First-principles data

r2SCAN+rVV10 run on Ca4PCl5 (C2/m, No. 12) finished: average volume per atom = 27 Å³ per atom
DFT-r2SCAN run on Cu3V(PO4)4 (Pm) finished: average volume per atom = 11 Å³ per atom
r2SCAN+rVV10 run on C17H14ClFN2O (P-1, No. 2) finished: average volume per atom = 10 Å³ per atom
DFT-r2SCAN run on Mg3IrPd2Ga3 (P-62m, No. 189) finished: average volume per atom = 16 Å³ per atom
r2SCAN+rVV10 run on MgInSb (Pnma, No. 62) finished: average volume per atom = 28 Å³ per atom
r2SCAN+U run on V25O32 (P1, No. 1) finished: average volume per atom = 10 Å³ per atom
DFT-r2SCAN run on Ca2Pd3AlSi4 (P-4m2, No. 115) finished: average volume per atom = 18 Å³ per atom
DFT-r2SCAN run on Ta4W3Fe (Pmmm, No. 47) finished: average volume per atom = 16 Å³ per atom